DFT results

When the point defect V_Cl^{0} (site 1 of 3) in TiCl3 [C2/c] (Ti-rich case, periodic cell with 32 atoms) is calculated with r2SCAN+D3(BJ)-ATM, the energy of formation is 0.6 eV.
When the point defect H_i^{0} in Ni4HfMg [F-43m] (periodic cell with 24 atoms) is calculated with r²SCAN, the maximum host-atom displacement is 0.108 Å.
When a (10-11)-oriented AgW6 surface [R-3] (film 7.8 angstroms in thickness) is calculated with TM, the electron work function is 4.3 eV.
We ran r2SCAN+D3(BJ)-ATM+SOC on a (110)-oriented Sc5Sb4S surface [I4/mmm] (film 11.4 angstroms in thickness) (remark: doubtful: it includes the strain energy of another functional's geometry) and found that its surface energy γ is 0.6 J/m^2.
We ran r²SCAN on a neutral Sc-on-Sn antisite in Mg2ScSn [P4/mmm] (32-atom cell) and found that its average outward relaxation of the first-neighbor shell around the defect is 0.003 Å and its maximum host-atom displacement is 0.048 Å.
When Ga substituting for In in Ag3In [C2/m] (1 in 8) is calculated with PBEsol, the mean density of states in a window of roughly ±0.4 eV centred on E_F is 0.304 states/eV per atom.
We ran r²SCAN on a (100)-oriented Pd3Se2 surface [Cmcm] (film 5.4 angstroms in thickness) and found that its surface energy γ is 0.6 J/m^2.
We ran HSE06 on a neutral Y-on-Cu antisite in YCuF6 [R-3] (32-atom cell, from the pure elements) (remark: doubtful: it includes the strain energy of another functional's geometry) and found that its energy of formation is -10.2 eV.